PET-OMat-S (machine-learned potential) predicts that Hf2Ni3CuGa2 (P3m1) (-0.75% [0001] uniaxial strain) has a total energy per atom referenced to zero strain of 0.464 meV/atom and a uniaxial stress (tension positive) of -1.373 GPa. PET-MAD-S 1.6 (machine-learned potential) predicts that Si4CSn3 (Pmm2) (+2% equibiaxial strain in (001), other strain components zero) has a total energy per atom referenced to zero strain of 8.536 meV/atom and an average in-plane stress (σxx + σyy)/2 (tensile > 0) of 2.976 GPa.